DFT results

Formula	Space group	Theory	Result
Ag2Sr2AsP	P-6m2	r²SCAN	Ag 4d orbital occupancy per atom 9.8; centre of gravity of the occupied Ag 4d states with respect to the top of the valence band -5.53 eV; As 4s orbital occupancy per atom 1.7; centre of gravity of the occupied As 4s states with respect to the top of the valence band -11.29 eV; As 4p orbital occupancy per atom 4.7; centre of gravity of the occupied As 4p states with respect to the top of the valence band -2.80 eV
AuLa3SiSe7	P6_3	r2SCAN+rVV10	ΔE_f -1.68 eV atom⁻¹